In-Ga-Zn oxide (amorphous, 1:1:2 metal atomic ratio), O atom (bonded to 3 In and 1 Zn; 2.59 Å from the defect) at interstitial H (charge -1; as H on metal; nearest metals Zn at 1.7 Å, Zn at 1.9 Å, In at 2.2 Å, Zn at 2.7 Å and Ga at 3.5 Å); r2SCAN (remark: such values missed their lab check; a learned potential made the glass; usually not the lowest form at this charge); ¹⁷O C_Q: -2.62 MHz; EFG asymmetry parameter η: 0.64
amorphous In-Ga oxide (In:Ga = 1:5), O atom (bonded to 3 Ga; 3.26 Å from the defect) at an O vacancy (charge 0; the missing O was bonded to 1 In and 2 Ga; nearest metals In at 1.5 Å, Ga at 1.8 Å, Ga at 2.5 Å, Ga at 3.4 Å and Ga at 3.7 Å); r2SCAN (remark: such values missed their lab check; a learned potential made the glass); ¹⁷O C_Q: 4.89 MHz; EFG asymmetry parameter η: 0.52
amorphous InZnO_x (In/Zn = 5/1), O atom (bonded to 2 In and 2 Zn; 2.93 Å from the defect) at an O vacancy (charge 0; the missing O was bonded to 4 In; nearest metals In at 2.1 Å, In at 2.2 Å, In at 2.6 Å, In at 2.7 Å and Zn at 3.3 Å); HSE06 on r2SCAN geometries (remark: such values missed their lab check; a learned potential made the glass; the structure isn't a minimum in HSE06); ¹⁷O C_Q: 1.90 MHz
amorphous InGaO_x (In/Ga = 1/2), O atom (bonded to 3 In and 1 Ga; 2.94 Å from the defect) at interstitial H (charge -1; as H on metal; nearest metals Ga at 1.5 Å, In at 3.0 Å, In at 3.0 Å, Ga at 3.1 Å and Ga at 3.2 Å); r2SCAN (remark: such values missed their lab check; a learned potential made the glass; usually not the lowest form at this charge); ¹⁷O C_Q: 3.42 MHz; EFG asymmetry parameter η: 0.75
a-InGaZnO₄ (cooling rate 270 K/ps), O atom (bonded to 1 In, 1 Ga and 1 Zn; 3.69 Å from the defect) at an O vacancy holding one H (charge +1; as H on metal; the missing O was bonded to 1 In, 1 Ga and 2 Zn; nearest metals Ga at 1.9 Å, Zn at 2.0 Å, In at 2.1 Å, Zn at 2.6 Å and Ga at 3.5 Å); LAK on r2SCAN geometries (remark: such values missed their lab check; a learned potential made the glass); ¹⁷O C_Q: 4.75 MHz
amorphous GaZnO_x (Ga/Zn = 5/1), O atom (bonded to 3 Ga; 3.13 Å from the defect) at an O vacancy holding one H (charge +1; as H on metal; the missing O was bonded to 3 Ga; nearest metals Ga at 1.7 Å, Ga at 1.8 Å, Ga at 2.2 Å, Ga at 3.5 Å and Ga at 3.5 Å); LAK on r2SCAN geometries (remark: such values missed their lab check; a learned potential made the glass); ¹⁷O C_Q: 5.35 MHz
In-Ga-Zn oxide (amorphous, 5:1:3 metal atomic ratio), O atom (bonded to 3 In and 1 Zn; 3.23 Å from the defect) at an O vacancy (charge 0; the missing O was bonded to 4 In; nearest metals In at 1.7 Å, In at 1.9 Å, In at 2.1 Å, In at 2.6 Å and Zn at 3.2 Å); r2SCAN (remark: such values missed their lab check; a learned potential made the glass; it may ionize in a larger cell); ¹⁷O C_Q: 2.17 MHz; EFG asymmetry parameter η: 0.45
amorphous In-Ga-Zn oxide (In:Ga:Zn = 1:1:4), O atom (bonded to 1 Ga and 2 Zn; to 1 Ga and 3 Zn without the defect; 3.91 Å from the defect) at an O vacancy (charge 0; the missing O was bonded to 2 In and 2 Zn; nearest metals In at 1.8 Å, In at 2.2 Å, Zn at 2.4 Å, Zn at 3.0 Å and Zn at 3.4 Å); HSE06 on r2SCAN geometries (remark: such values missed their lab check; a learned potential made the glass; it may ionize in a larger cell); ¹⁷O C_Q: -4.17 MHz